DFT results

| Formula | Space group | Case | Functional | Remark | Result | expt. |
|---|---|---|---|---|---|---|
| SnBiSbSe4 | R3m | neutral Se-on-Sb antisite defect, 28 atoms per supercell, pure elements as reference | PET-MAD-S 1.6 (machine-learned potential) | doubtful: it includes the strain energy of another functional's geometry | energy of formation 1.21 eV | - |
| beta-brass (CuZn) | Pm-3m | (110) slab, 10.5 Å thick film | DFT (PBEsol) | - | near-Fermi-level density of states (DOS, window half-width ≈ 0.2 eV) 0.305 states/eV per atom | - |
| VSnS2Se2 | - | 2D slab | PW91 | - | magnetization M 0.15 μ_B/atom | - |
| InAl3C3 | P-6m2 | In-site Tl, 1 of 4 replaced | DFT-LDA | - | energy of substitution 0.43 eV | - |
| zinc-blende AlSb | - | (110) slab, 8.7 Å thick film | hybrid DFT (HSE06) | doubtful: the step to a band edge, which was taken from another method's bands, may not hold here | conduction band minimum below the vacuum level 3.93 eV | electron affinity 3.65 eV (single crystal, (110) face, photoelectric threshold minus gap) |
| PtPdGeSi | Pmc21 | (010) slab, 6.1 Å thick film | DFT (PBEsol) | - | near-Fermi-level density of states (DOS, window half-width ≈ 0.2 eV) 0.452 states/eV per atom | - |
| Zn2SeTe | P3m1 | (11-20) slab, 4.1 Å thick film | HSEsol | - | calculated band gap 3.63 eV | bulk ZnSe0.5Te0.5 (alloy, F-43m): band gap 2.3 eV |
| InAlPAs | P3m1 | (11-20) surface, 4.1 Å film | HSE06@PBE | - | conduction band minimum below the vacuum level 3.40 eV | - |
| Ru2PS2Br | P21 | Se substituting for Br, 1 in 4 | DFT (r2SCAN) | doubtful | near-Fermi-level density of states (DOS, window half-width ≈ 0.4 eV) 0.262 states/eV per atom | - |
| CrCo3Si4 | R3 | neutral vacancy on the Co sublattice, 32 atoms per supercell, pure elements as reference | DFT (r2SCAN) | doubtful: it includes the strain energy of another functional's geometry | energy of formation 1.21 eV | - |
| NbMoSe4 | P-6m2 | - | PBE+D3(BJ) | - | near-Fermi-level density of states (DOS, window half-width ≈ 0.4 eV) 0.387 states/eV per atom | - |
| Mg8ZnCdO10 | R-3m | - | DFT (PBEsol) | - | electron effective mass m* 0.58 m_0 | - |
| Ti2CSn MAX phase | P63/mmc | Ta substituting for Ti, 25% Ta | DFT (r2SCAN) | - | near-Fermi-level density of states (DOS, window half-width ≈ 0.4 eV) 0.462 states/eV per atom | - |
| Mo2SSe2Te | P3m1 | - | r2SCAN+D3(BJ) | - | lattice parameter a 3.324 Å; c-axis lattice parameter 13.09 Å | - |
| ScIn2Al2N5 | R3m | - | DFT (PBE) | - | calculated widest band gap in the vicinity of the Fermi level 1.236 eV; calculated energy gap between occupied and unoccupied states 1.236 eV | - |
| Ba2As2Se5 | P21 | neutral native Ba interstitial, 36 atoms per supercell, pure elements as reference | DFT (PBE) | - | energy of formation -1.23 eV | - |
| TaNbC2 | R-3m | neutral H interstitial, supercell of 28 atoms | DFT (PBEsol) | - | greatest distance moved by any host atom 0.155 Å | - |
| Ti2NP | R-3m | (11-20) slab, 4.8 Å thick film | PET-OMAD-S (machine-learned potential) | - | surface energy σ 1.87 J m-2 | - |
| 2H-AlN | - | (11-20) slab, 4.7 Å thick film | DFT (PBEsol) | - | ionisation energy 5.44 eV | AlN (P63mc): ionisation energy 9.5 eV (air-exposed epitaxial film, unchanged after sputter and anneal, synchrotron ARUPS) |
| K3ClI2 | P-3m1 | I-site S, 1 of 8 replaced | DFT (r2SCAN) | - | energy of substitution 2.80 eV | - |
| NbW2MoSe8 | Pmm2 | neutral Mo-on-W antisite defect (site 1 of 2), 24 atoms per supercell, pure elements as reference | PBE+D3(BJ) | - | energy of formation -0.36 eV | - |
| Mg5Al2Zn | Amm2 | - | DFT (r2SCAN) | doubtful | enthalpy of mixing ΔH_mix from the Amm2 end members Mg5Al3 and Mg5Zn3 11.90 meV/atom | - |
| GeSi11 | Cm | neutral vacancy on the Si sublattice (site 3 of 11), supercell of 36 atoms | DFT (PBEsol) | doubtful | cell spin magnetic moment 0.498 μ_B; largest on-site spin moment 0.084 μ_B | - |
| SnGeSTe | Cm | - | DFT (PBE) | - | softest optical mode frequency at q = 0 (negative if unstable) 63.47 cm-1 | - |
| TlIn2P3 | P3m1 | - | MACE-MPA-0 (machine-learned potential) | - | cell volume per atom 27.1 Å³/atom | - |
| MgZnO2 | P3m1 | (11-20) surface, 9.8 Å film | DFT (r2SCAN) | - | ionisation energy 5.84 eV | - |
| rock-salt YBi | - | (110) slab, 8.8 Å thick film | DFT (r2SCAN) | - | work function Φ 3.80 eV | - |
| Ga2InPAs2 | I-4m2 | (100) slab, 8.1 Å thick film | DFT (PBEsol) | - | ionisation energy 4.91 eV | - |
| ZnAl6 | R-3m | neutral N interstitial, supercell of 28 atoms | DFT (PBE) | - | greatest distance moved by any host atom 0.153 Å | - |
| Cs2LiGaH4F2 | C2/m | - | DFT (PBEsol) | - | S-wave velocity of the polycrystalline material 1.799 km s⁻¹; Debye temperature from elastic wave velocities 237.0 K | - |
| SnBiSbTe4 | - | neutral Bi-on-Sn antisite in a sheet, 28-atom cell | DFT (PBE) | - | height difference Δz between the highest and lowest atoms 11.24 Å; average outward displacement of the defect's nearest neighbors 0.014 Å; greatest distance moved by any host atom 0.116 Å | - |
| Cd3ZnS2Se2 | R3m | - | PBE+D3 | doubtful: it includes the strain energy of another functional's geometry | E_f -0.65 eV per atom | - |